Simulation summary

formula  case  method  remark  C_Q(¹⁷O) [MHz]  EFG asymmetry parameter η
InGaZnO4 in a low-density amorphous state at 5.24 g/cm³  O atom (bonded to 2 Ga and 1 Zn; 3.65 Å from the defect) at an O vacancy holding two H (charge +2; as one H on metal and a hydroxyl; the missing O was bonded to 2 Ga and 1 Zn; nearest metals Ga at 1.7 Å, Ga at 1.9 Å, In at 4.0 Å, Ga at 4.0 Å and Zn at 4.2 Å)  r²SCAN  such values missed their lab check; a learned potential made the glass; the sign means little, as η is near 1  -4.31  0.97